Simulation summary

crystal	symmetry	functional	nearest neighbours (Te–O) [Å]	nearest neighbours (Ca–O) [Å]	nearest neighbours (Pb–O) [Å]
CaPb2TeO6	P21/c	DFT-r2SCAN	1.93	2.31	2.51